Simulation summary

We ran PET-OMat-S (machine-learned potential) on Be2Zn4Se2TeS3 in Cm and found that its formation energy from the elements is -0.7 eV per atom.
We ran DFT-PBEsol on Sc<sub>2</sub>RuPt in P4/mmm and found that its formation energy from the elements is -1.0 eV per atom.
When MgBeZn2O4 in I-42m is calculated with DFT (LDA) (remark: doubtful: it includes the strain energy of another functional's geometry), the formation energy from the elements is -2.3 eV per atom.
When CSi<sub>9</sub> in Imm2 is calculated with DFT-r2SCAN, the formation energy from the elements is 0.1 eV per atom.
We ran PET-OMAD-S (machine-learned potential) on TiRu<sub>2</sub>RhAl<sub>2</sub> in Cmmm and found that its formation energy from the elements is -0.8 eV per atom.
When GaInN2 in Pmn21 is calculated with DFT (LDA) (remark: doubtful: it includes the strain energy of another functional's geometry), the formation energy from the elements is -0.6 eV per atom.
We ran DFT-r2SCAN on Pb<sub>3</sub>Ge<sub>2</sub>HgTe<sub>6</sub> in C2/m and found that its formation energy from the elements is -0.2 eV per atom.
When VZn<sub>3</sub>Ga<sub>3</sub> in R-3m is calculated with r2SCAN+SOC, the formation energy from the elements is -0.1 eV per atom.
When InPbO<sub>3</sub> in P-31m is calculated with DFT-PBEsol, the formation energy from the elements is -1.1 eV per atom.
When NaBiSn<sub>2</sub>O<sub>6</sub> in R3 is calculated with WC (remark: doubtful: it includes the strain energy of another functional's geometry), the formation energy from the elements is -1.5 eV per atom.
When BiGaO2S in P4mm is calculated with DFT-HSE06 (remark: doubtful: it includes the strain energy of another functional's geometry), the formation energy from the elements is -1.2 eV per atom.
We ran PBEsol+D3(BJ) on GaS in Pnnm (remark: doubtful: it includes the strain energy of another functional's geometry) and found that its formation energy from the elements is -0.7 eV per atom. Experiment gives GaS (P63/mmc) a formation enthalpy of -196 kJ/mol.